First-principles data

SrTiO$_3$ (Imma)
functional: PBE
largest Ti–ligand distance in the first coordination shell: 1.974 Å

TiSe$_2$O$_6$ (P2$_1$/c), biaxially strained by +3% in the (100) plane
functional: PBE
largest Ti–ligand distance in the first coordination shell: 1.975 Å
out-of-plane strain normal to (100): -1.625 %

HfTiN2 (Pmmn)
functional: PBEsol
largest Ti–ligand distance in the first coordination shell: 2.200 Å

HfTiTa$_2$Si$_8$ (Pm), biaxially strained by -2.4% in the (001) plane
functional: r2SCAN
largest Ti–ligand distance in the first coordination shell: 2.857 Å
out-of-plane strain normal to (001): 2.236 %

TiIrSi2 (P21/m), +2.25% uniaxial strain along [001]
functional: PBEsol
largest Ti–ligand distance in the first coordination shell: 2.658 Å
average transverse strain: -0.761 %

Ti3VO8 (Cmmm), +1.2% biaxial strain in the (100) plane
functional: PBEsol
largest Ti–ligand distance in the first coordination shell: 2.012 Å
out-of-plane strain normal to (100): -0.435 %

CuCoTiO$_4$ (Imma), biaxially strained by -1.5% in the (001) plane
functional: PBEsol
largest Ti–ligand distance in the first coordination shell: 1.972 Å
out-of-plane strain normal to (001): 1.956 %

CrTiCN (Cm), biaxially strained by +2.4% in the (001) plane
functional: PBEsol
largest Ti–ligand distance in the first coordination shell: 2.135 Å
out-of-plane strain normal to (001): -1.361 %